1. (010)-oriented monoclinic HfO2 between two (001)-oriented TiN electrodes, added Si atom (bonded to 4 O at 1.61 to 1.68 Å; 3.1 Å into the monoclinic HfO2(010) from the electrode's outer plane) at Si on Hf's site (3.1 Å into the monoclinic HfO2(010) from the electrode's outer plane) in a stack: r2SCAN ΔSCF (remark: atoms' shifts narrowly missed their lab check; one small model of the interface; the stack has a lower, rebuilt form; includes a wider rearrangement of the stack; the oxide's binding energies are probably too high) core-level Si 2p binding energy (from the Fermi level, calibrated to one measured line) 103.69 eV